We ran DFT-r2SCAN on a W-for-Nb substitution in a sheet of Nb3Br8 (on 1 of 9 sublattice sites) (remark: doubtful: the average over energy may be far from the value at the Fermi level itself, and can even change the other way) and found that its electronic density of states near the Fermi level (within about 0.4 eV) is 0.217 states/eV per atom.

When a neutral Ca vacancy defect (site 1 of 3) in Ca5Ga3 in Fmmm (calculated in a cell of 32 atoms) is calculated with HSE12s (remark: doubtful: the average over energy may be far from the value at the Fermi level itself, and can even change the other way), the electronic density of states near the Fermi level (within about 0.4 eV) is 0.597 states/eV per atom.

We ran DFT-PBEsol on a Rb-for-Ba substitution in BaMgAg2In2 in C2/m (on 1 of 4 sublattice sites) and found that its electronic density of states near the Fermi level (within about 0.4 eV) is 0.472 states/eV per atom.

We ran LAK on neutral interstitial O in ordered W0.75Mo0.25Si2 in Cmmm (calculated in a cell of 24 atoms) and found that its electronic density of states near the Fermi level (within about 0.4 eV) is 0.130 states/eV per atom.